{"formula": "C17H15NO4", "sg": "P-1", "xc": "r2SCAN+rVV10", "electric field gradient V_zz at N [×10²¹ V/m²]": -4.94, "η_Q(N)": 0.60, "abs(C_Q) for N [MHz]": 2.44, "highest nuclear quadrupole resonance frequency of nitrogen [MHz]": 2.20}
{"formula": "Cu2AgAu6", "sg": "C2/m", "xc": "r2SCAN", "electric field gradient V_zz at Cu [×10²¹ V/m²]": 0.37, "η_Q(Cu)": 0.39, "abs(C_Q) for Cu [MHz]": 1.97, "highest nuclear quadrupole resonance frequency of copper [MHz]": 1.01, "electric field gradient V_zz at Ag [×10²¹ V/m²]": -3.60, "η_Q(Ag)": 0.18}